Simulation summary

When the reaction Sc(OCH3)* + F* + CH3OH(g) → Sc(OCH3)2* + HF(g) at a top Sc atom (originally bonded to 5 F) on ScF3(100) at its fivefold site (1.62 nm² cell) is calculated with RPBE//r²SCAN+rVV10 (remark: not checked against measurements), the reaction energy of the ligand's uptake is 0.92 eV. When the reaction Al(Me2amd)* + H(Me2amd)(g) → Al(Me2amd)2* + H* (on O) (Me2amd = N,N'-dimethylacetamidinate) at a top Al atom (originally bonded to 3 O) on bare alpha-Al2O3(0001) (1.37 nm² cell) is calculated with rev-vdW-DF2//r²SCAN+rVV10 (remark: not checked against measurements; a state may be metastable), the reaction energy of the ligand's uptake is -2.62 eV. When the reaction ZrH3* + F* + H2(g) → ZrH4* + HF(g) at a top Zr atom (originally bonded to already come out onto the surface, 6.4 Å from its site, and has 6 F) on F-terminated m-ZrO2(-111) (18.0 F nm⁻²) (in a rebuilt form of the surface, 1.33 nm² cell) is calculated with RPBE//r²SCAN+rVV10 (remark: not checked against measurements; includes a rearrangement of the surface; the surface has many rebuilt forms, and lower ones may exist; the surface is metastable, as it has a lower form), the reaction energy of the ligand's uptake is 2.00 eV. We ran r²SCAN+rVV10 on the reaction Sn(CH3)2* + F* + Al(CH3)3(g) → Sn(CH3)3* + AlF(CH3)2(g) at a top Sn atom (originally bonded to 6 F) on SnF4 surface with (001) orientation (1.65 nm² cell) (remark: not checked against measurements; a state may be metastable) and found that its reaction energy of the ligand's uptake is -0.14 eV. We ran RPBE//r²SCAN+rVV10 on the reaction Al* + F* + HCOOH(g) → Al(HCOO)* + HF(g) at a top Al atom (originally bonded to 5 F) on α-AlF3(01-12) (CN = 5 site) (1.92 nm² cell) (remark: not checked against measurements) and found that its reaction energy of the ligand's uptake is -0.48 eV. We ran rev-vdW-DF2//r²SCAN+rVV10 on the reaction Zr* + F* + SiH4(g) → ZrH* + SiH3F(g) at a top Zr atom (originally bonded to already come out onto the surface, 6.4 Å from its site, and has 6 F) on F-terminated m-ZrO2(-111) (18.0 F nm⁻²) (in a rebuilt form of the surface, 1.33 nm² cell) (remark: not checked against measurements; includes a rearrangement of the surface; the surface has many rebuilt forms, and lower ones may exist; the surface is metastable, as it has a lower form) and found that its reaction energy of the ligand's uptake is 1.20 eV. When the reaction Ti* + HCOOH(g) → Ti(HCOO)* + H* (on O) at a top Ti atom (originally bonded to 5 O) on pristine (101) facet of anatase TiO2 (1.55 nm² cell) is calculated with rev-vdW-DF2//r²SCAN+rVV10 (remark: not checked against measurements), the reaction energy of the ligand's uptake is -1.12 eV. We ran r²SCAN+rVV10 on the reaction In* + F* + C2H6(g) → In(C2H5)* + HF(g) at a top In atom (originally bonded to 3 O and 3 F) on fluorinated bixbyite In2O3(111), with 3.4 F per nm² (1.78 nm² cell) (remark: not checked against measurements; a state may be metastable) and found that its reaction energy of the ligand's uptake is 2.08 eV.